Computed values

According to HSE06, MnFePt₂Ni₄ (C222) has a heat of formation of -0.41 eV/atom.
According to r2SCAN, CuAl₅ (C2/m) has a Debye temperature from elastic wave velocities of 471.1 K.
According to SevenNet-0 (machine-learned potential), FeSi₂ (P4₂/mnm) (lattice fixed to that of FeGe₂) has a softest optical mode frequency at q = 0 (negative if unstable) of -72.08 cm^-1.
At the SevenNet-l3i5 (machine-learned potential) level, ordered SnS₀.₂Se₀.₆Te₀.₂ (R3m) (-1.5% [0001] uniaxial strain) shows a volume of 28.1 Å^3/atom.